Calculated properties

HSE06 on r²SCAN geometries run on amorphous indium gallium zinc oxide with an atomic ratio of In:Ga:Zn = 2:2:1, O atom (bonded to 2 Ga and 1 Zn; 3.88 Å from the defect) at interstitial H (charge -1; as a hydroxyl; nearest metals Zn at 2.5 Å, Ga at 2.5 Å, In at 2.7 Å, Ga at 2.8 Å and Ga at 2.8 Å) (remark: such values missed their lab check; a learned potential made the glass; metals trap two of the electrons, and in HSE06 such forms are almost never as stable as charge +1) finished: C_Q (e²qQ/h) of ¹⁷O = 5.60 MHz
LAK on r²SCAN geometries run on reduced-density amorphous InGaZnO₄ (ρ = 5.24 g cm⁻³), O atom (bonded to 1 In, 1 Ga and 2 Zn; 3.12 Å from the defect) at interstitial H (charge +1; as a hydroxyl; nearest metals Ga at 2.4 Å, Zn at 2.5 Å, Ga at 2.7 Å, Ga at 3.4 Å and Zn at 3.5 Å) (remark: such values missed their lab check; a learned potential made the glass; the sign means little, as η is near 1) finished: C_Q (e²qQ/h) of ¹⁷O = 1.51 MHz
HSE06 on r²SCAN geometries run on amorphous In-Ga-Zn oxide (In:Ga:Zn = 5:1:6), O atom (bonded to 1 In and 3 Zn; to 2 In and 2 Zn without the defect; 3.14 Å from the defect) at an O vacancy holding one H (charge -1; as H on metal; the missing O was bonded to 2 In and 2 Zn; nearest metals In at 1.6 Å, In at 1.9 Å, In at 2.5 Å, Zn at 2.5 Å and Zn at 2.8 Å) (remark: such values missed their lab check; a learned potential made the glass; it may ionize in a larger cell; metals trap two of the electrons, and in HSE06 such forms are almost never as stable as charge +1; includes a lasting rearrangement of the glass) finished: C_Q (e²qQ/h) of ¹⁷O = -1.81 MHz
r2SCAN run on amorphous In-Ga oxide (In:Ga = 1:2), O atom (bonded to 1 In and 2 Ga at 1.83 to 2.13 Å), defect-free, quenched sample 2 (remark: such values missed their lab check; a learned potential made the glass) finished: C_Q (e²qQ/h) of ¹⁷O = 4.65 MHz, electric-field-gradient (EFG) asymmetry η = 0.42
r2SCAN run on amorphous indium gallium zinc oxide with an atomic ratio of In:Ga:Zn = 3:1:2, O atom (neighbours Zn at 1.98 Å (which has 4 O), Ga at 2.01 Å (5 O), In at 2.14 Å (5 O), In at 2.37 Å (4 O); 2.31 Å from the defect) at an O vacancy holding one H (charge -1; as H on metal; the missing O was bonded to 2 In and 2 Zn; nearest metals In at 1.3 Å, In at 1.7 Å, In at 2.8 Å, Zn at 3.8 Å and Ga at 3.8 Å) (remark: such values missed their lab check; a learned potential made the glass; metals trap two of the electrons, and in HSE06 such forms are almost never as stable as charge +1) finished: C_Q (e²qQ/h) of ¹⁷O = -2.13 MHz, electric-field-gradient (EFG) asymmetry η = 0.42
HSE06 on r²SCAN geometries run on amorphous In-Ga-Zn oxide (In:Ga:Zn = 2:1:1), O atom (bonded to 3 In and 1 Ga; 2.75 Å from the defect) at an O vacancy (charge 0; the missing O was bonded to 2 In, 1 Ga and 1 Zn; nearest metals Ga at 1.7 Å, In at 2.0 Å, In at 2.2 Å, Zn at 2.2 Å and Zn at 3.1 Å) (remark: such values missed their lab check; a learned potential made the glass; it may ionize in a larger cell) finished: C_Q (e²qQ/h) of ¹⁷O = -2.17 MHz
HSE06 on r²SCAN geometries run on a-InZnO (In:Zn = 1:1), O atom (bonded to 2 In and 2 Zn; 1.68 Å from the defect) at interstitial H (charge +1; as a hydroxyl; nearest metals In at 2.6 Å, Zn at 2.6 Å, In at 2.7 Å, In at 2.9 Å and In at 3.0 Å) (remark: such values missed their lab check; a learned potential made the glass; includes a lasting rearrangement of the glass) finished: C_Q (e²qQ/h) of ¹⁷O = -3.10 MHz
HSE06 on r²SCAN geometries run on amorphous indium gallium zinc oxide with an atomic ratio of In:Ga:Zn = 4:1:1, O atom (bonded to 3 In and 1 Zn at 2.10 to 2.26 Å), quenched sample no. 3, free of defects (remark: such values missed their lab check; a learned potential made the glass) finished: C_Q (e²qQ/h) of ¹⁷O = 2.62 MHz
r2SCAN run on amorphous indium gallium zinc oxide with an atomic ratio of In:Ga:Zn = 1:3:6, O atom (bonded to 2 In, 1 Ga and 1 Zn; 3.34 Å from the defect) at an O vacancy holding two H (charge +2; as one H on metal and a hydroxyl; the missing O was bonded to 1 In, 1 Ga and 1 Zn; nearest metals Ga at 2.1 Å, Zn at 2.5 Å, In at 2.7 Å, Zn at 3.3 Å and Ga at 3.5 Å) (remark: such values missed their lab check; a learned potential made the glass) finished: C_Q (e²qQ/h) of ¹⁷O = 4.43 MHz, electric-field-gradient (EFG) asymmetry η = 0.28
LAK on r²SCAN geometries run on a-GaZnO (Ga:Zn = 1:2), O atom (bonded to 1 Ga and 3 Zn at 1.85 to 2.02 Å), quenched sample no. 1, free of defects (remark: such values missed their lab check; a learned potential made the glass) finished: C_Q (e²qQ/h) of ¹⁷O = 1.89 MHz
r2SCAN run on Ga₂O₃ in the amorphous phase, O atom (bonded to 4 Ga; 3.17 Å from the defect) at an O vacancy holding one H (charge -1; as H on metal; the missing O was bonded to 3 Ga; nearest metals Ga at 1.7 Å, Ga at 1.9 Å, Ga at 2.3 Å, Ga at 3.4 Å and Ga at 3.6 Å) (remark: such values missed their lab check; a learned potential made the glass; metals trap two of the electrons, and in HSE06 such forms are almost never as stable as charge +1) finished: C_Q (e²qQ/h) of ¹⁷O = 1.78 MHz, electric-field-gradient (EFG) asymmetry η = 0.53
HSE06 on r²SCAN geometries run on amorphous In-Ga oxide (In:Ga = 3:1), O atom (bonded to 4 In; 3.47 Å from the defect) at an O vacancy (charge +2; the missing O was bonded to 3 In and 1 Ga; nearest metals In at 2.2 Å, Ga at 2.3 Å, In at 2.3 Å, In at 2.8 Å and Ga at 3.1 Å) (remark: such values missed their lab check; a learned potential made the glass; the sign means little, as η is near 1) finished: C_Q (e²qQ/h) of ¹⁷O = -3.70 MHz
LAK on r²SCAN geometries run on amorphous In-Ga-Zn oxide (In:Ga:Zn = 3:1:1), O atom (bonded to 4 In; 3.11 Å from the defect) at an O vacancy holding one H (charge +1; as H on metal; the missing O was bonded to 1 In and 3 Zn; nearest metals In at 2.0 Å, Zn at 2.1 Å, Zn at 2.2 Å, Zn at 2.7 Å and Zn at 3.2 Å) (remark: such values missed their lab check; a learned potential made the glass; the sign means little, as η is near 1) finished: C_Q (e²qQ/h) of ¹⁷O = 2.38 MHz
HSE06 on r²SCAN geometries run on amorphous indium gallium zinc oxide with an atomic ratio of In:Ga:Zn = 5:1:3, O atom (bonded to 2 In and 1 Ga; 2.86 Å from the defect) at interstitial H (charge +1; as a hydroxyl; nearest metals Zn at 2.4 Å, In at 2.6 Å, Ga at 2.6 Å, In at 2.8 Å and In at 3.1 Å) (remark: such values missed their lab check; a learned potential made the glass) finished: C_Q (e²qQ/h) of ¹⁷O = 5.55 MHz
HSE06 on r²SCAN geometries run on amorphous In-Zn oxide (In:Zn = 1:3), O atom (bonded to 4 Zn; 2.71 Å from the defect) at an O vacancy (charge 0; the missing O was bonded to 2 In and 2 Zn; nearest metals Zn at 1.5 Å, In at 1.9 Å, In at 2.4 Å, Zn at 2.6 Å and Zn at 3.0 Å) (remark: such values missed their lab check; a learned potential made the glass; it may ionize in a larger cell; includes a lasting rearrangement of the glass) finished: C_Q (e²qQ/h) of ¹⁷O = -2.87 MHz
r2SCAN run on amorphous indium gallium zinc oxide with an atomic ratio of In:Ga:Zn = 1:1:4, O atom (bonded to 4 Zn; 2.96 Å from the defect) at interstitial H (charge +1; as a hydroxyl; nearest metals Zn at 2.5 Å, Zn at 2.5 Å, Zn at 2.6 Å, Zn at 2.7 Å and Ga at 3.2 Å) (remark: such values missed their lab check; a learned potential made the glass; the sign means little, as η is near 1) finished: C_Q (e²qQ/h) of ¹⁷O = 3.19 MHz, electric-field-gradient (EFG) asymmetry η = 0.99
LAK on r²SCAN geometries run on amorphous indium gallium zinc oxide with an atomic ratio of In:Ga:Zn = 1:1:2, O atom (bonded to 4 Zn; 3.48 Å from the defect) at interstitial H (charge +1; as a hydroxyl; nearest metals Ga at 2.5 Å, Zn at 2.6 Å, Zn at 2.6 Å, Ga at 2.7 Å and In at 2.7 Å) (remark: such values missed their lab check; a learned potential made the glass) finished: C_Q (e²qQ/h) of ¹⁷O = -2.46 MHz
LAK on r²SCAN geometries run on amorphous indium gallium zinc oxide with an atomic ratio of In:Ga:Zn = 10:1:1, O atom (bonded to 4 In; 3.46 Å from the defect) at interstitial H (charge +1; as a hydroxyl; nearest metals Zn at 2.2 Å, In at 2.6 Å, In at 2.7 Å, In at 2.8 Å and In at 2.9 Å) (remark: such values missed their lab check; a learned potential made the glass) finished: C_Q (e²qQ/h) of ¹⁷O = 2.36 MHz